Calculated properties

Crystal; Symmetry; System; Method; Remark; Result
ScZrGa; P4/nmm; -; SevenNet-l3i5 (machine-learned potential); doubtful: it relaxed to a cell whose proportions differ from the given one's by over 8%; lowest optical phonon at the zone centre (negative if imaginary) 64.41 cm⁻¹
AuAg₃Ca₄Sb₄; Imm2, #44; -; r2SCAN; -; lowest optical phonon at the zone centre (negative if imaginary) -42.88 cm⁻¹
Fe2CoIr6; P-31m; +3% biaxial strain in the (0001) plane; r2SCAN; -; lowest optical phonon at the zone centre (negative if imaginary) 51.63 cm⁻¹
TaTlBa₂O₆; Fm3̄m, #225; uniaxially strained by +1.6% along [001], zero transverse strain; PBEsol; -; lowest optical phonon at the zone centre (negative if imaginary) -114.9 cm⁻¹
wurtzite MgTe; -; -; r2SCAN; -; "lowest optical phonon at the zone centre (negative if imaginary) 41.64 cm⁻¹; mean electronic relative permittivity 4.950; long-wavelength refractive index (mean over directions) 2.225; birefringence (extraordinary less ordinary index) 0.021"
Sn₂Ca₄SeO₇; Pm, #6; -; MACE-MPA-0 (machine-learned potential); -; lowest optical phonon at the zone centre (negative if imaginary) 69.57 cm⁻¹
Sn4Si3C; P3m1; -; PBEsol; -; lowest optical phonon at the zone centre (negative if imaginary) 41.84 cm⁻¹
AlIn₂Zr; I4/mmm, #139; -; HSE06; -; lowest optical phonon at the zone centre (negative if imaginary) 93.27 cm⁻¹
ZrGe₂S₂Se₄; C2, #5; -; r2SCAN+rVV10; doubtful: it relaxed to a cell whose proportions differ from the given one's by over 8%; lowest optical phonon at the zone centre (negative if imaginary) -26.36 cm⁻¹
In₅Ga₂P₃Bi₄; R3m, #160; -; PET-MAD-S 1.6 (machine-learned potential); -; lowest optical phonon at the zone centre (negative if imaginary) 18.91 cm⁻¹
Cs2PbF6; P-3m1; at 3 GPa; r2SCAN; -; "lowest optical phonon at the zone centre (negative if imaginary) 75.69 cm⁻¹; mean electronic relative permittivity 2.484; long-wavelength refractive index (mean over directions) 1.576"
BaEu4Li; P4/mmm; -; SevenNet-l3i5 (machine-learned potential); -; lowest optical phonon at the zone centre (negative if imaginary) 25.92 cm⁻¹